First-principles data

rVV10 gives a two-dimensional structure of MoNbS6V (Cm) (1L nanosheet) a conduction band minimum below the vacuum level of 5.96 eV.